Simulation summary

Formula & Symmetry & Case & Functional & Remark & Result \\
\hline
MgIr4NiGa2 & P4/mmm & neutral Ir-on-Ni antisite, 32-atom cell & PBEsol+DMFT & - & max. long-lived d moment (PM state) 0.447 Bohr magnetons; largest instantaneous d-shell magnetic moment 1.081 Bohr magnetons \\
TaV$_{2}$N & #12 & (010) surface plane, film 8.7 angstroms in thickness & PBEsol+DMFT & - & max. long-lived d moment (PM state) 0.271 Bohr magnetons; largest instantaneous d-shell magnetic moment 1.866 Bohr magnetons; ratio of the quasiparticle effective mass to the band mass 1.242 \\
Cu2Sb-type MnAlGe & - & Pd at the Al position (PdAl), 1/8 substitution & PBEsol+DMFT & - & max. long-lived d moment (PM state) 1.905 Bohr magnetons; largest instantaneous d-shell magnetic moment 2.565 Bohr magnetons \\
LaTiGe & #129 & (100) surface plane, film 6.2 angstroms in thickness & PBEsol+DMFT & - & max. long-lived d moment (PM state) 0.294 Bohr magnetons; largest instantaneous d-shell magnetic moment 1.661 Bohr magnetons; ratio of the quasiparticle effective mass to the band mass 1.123 \\
Zr2Co2Sn & - & (100) film, about 11 Å thick (on the ordered crystal's own axes), with Mn for the outermost Co & PBEsol+DMFT & - & max. long-lived d moment (PM state) 3.633 Bohr magnetons; largest instantaneous d-shell magnetic moment 3.751 Bohr magnetons \\
MnPdO$_{4}$ & #14 & - & PBEsol+DMFT & - & max. long-lived d moment (PM state) 2.904 Bohr magnetons; largest instantaneous d-shell magnetic moment 3.110 Bohr magnetons \\
hexagonal SrNiO$_{3}$ & #194 & - & PBEsol+DMFT & - & max. long-lived d moment (PM state) 0.000 Bohr magnetons; largest instantaneous d-shell magnetic moment 1.175 Bohr magnetons \\
WMo2SnS8 & P3m1 & neutral S-on-Mo antisite (site 1 of 2), 36-atom cell & PBEsol+DMFT & - & max. long-lived d moment (PM state) 0.096 Bohr magnetons; largest instantaneous d-shell magnetic moment 1.763 Bohr magnetons \\
Fe$_{3}$CoNi & #160 & - & PBEsol+DMFT & not the ground state & max. long-lived d moment (PM state) 1.522 Bohr magnetons; largest instantaneous d-shell magnetic moment 2.260 Bohr magnetons; ratio of the quasiparticle effective mass to the band mass 2.756 \\
TiHg$_{2}$Cd & #123 & - & PBEsol+DMFT & - & max. long-lived d moment (PM state) 0.893 Bohr magnetons; largest instantaneous d-shell magnetic moment 1.986 Bohr magnetons \\
MgFe$_{4}$Rh$_{5}$ & #123 & (110) surface plane, film 4.2 angstroms in thickness & PBEsol+DMFT & - & max. long-lived d moment (PM state) 2.922 Bohr magnetons; largest instantaneous d-shell magnetic moment 3.062 Bohr magnetons \\
Fe$_{3}$Ge & #221 & Ga at the Ge position (GaGe), 1/8 substitution & PBEsol+DMFT & - & max. long-lived d moment (PM state) 1.770 Bohr magnetons; largest instantaneous d-shell magnetic moment 2.317 Bohr magnetons \\